Computed values

Crystal & Symmetry & Case & Theory & Remark & Result \\
\hline
BaPdSn$_3$ & I4mm & r2SCAN lattice parameters and atomic positions & r2SCAN + Boltzmann transport with a constant relaxation time & this method missed its lab check on Hall coefficients for a constant mean free path; a component's sign depends on the scattering that is assumed & ordinary low-field Hall coefficient R$_H$ for B ∥ a at 295 K (negative for electrons) 2.99 ×10⁻¹⁰ m³/C; R$_H$ (ordinary, B → 0, B ∥ c, T = 295 K, negative if electron-like) 5.75 ×10⁻¹⁰ m³/C; directionally averaged low-field Hall coefficient R$_0$ at T = 295 K 3.91 ×10⁻¹⁰ m³/C \\
amorphous In-Zn-O with In:Zn = 1:1 & - & Zn atom (bonded to 4 O; 3.23 Å from the defect) at an O vacancy holding one H (charge -1; as H on metal; the missing O was bonded to 2 In and 1 Zn; nearest metals In at 1.6 Å, In at 1.8 Å, Zn at 2.3 Å, In at 3.2 Å and In at 3.3 Å) & r2SCAN meta-GGA & such values missed their lab check; a learned potential made the glass; the structure isn't a minimum in HSE06; it may ionize in a larger cell; metals trap two of the electrons, and in HSE06 such forms are almost never as stable as charge +1 & ⁶⁷Zn quadrupolar coupling constant C_Q 29.4 MHz; electric field gradient asymmetry parameter 0.05 \\
wurtzite AlN with Sc on 50% of the cation sites & - & (0001) film at +1% biaxial strain, one quasi-random Al24Sc24N48 cell & r2SCAN+rVV10 & - & (Z*$_{11}$ + Z*$_{22}$)/2 of Al, mean, with axis 3 along c 2.69 e; mean Z*$_{zz}$ of Al (z ∥ c) 2.95 e; (Z*$_{11}$ + Z*$_{22}$)/2 of Sc, mean, with axis 3 along c 3.05 e; mean Z*$_{zz}$ of Sc (z ∥ c) 3.41 e; (Z*$_{11}$ + Z*$_{22}$)/2 of N, mean, with axis 3 along c -2.87 e; mean Z*$_{zz}$ of N (z ∥ c) -3.18 e \\
a-InGaZnO$_4$ (low density, 5.53 g/cc) & - & Zn atom (bonded to 4 O at 1.85 to 2.06 Å), defect-free, melt-quenched sample 7 & r2SCAN with semicore states & such values missed their lab check; a learned potential made the glass & ⁶⁷Zn quadrupolar coupling constant C_Q -26.3 MHz \\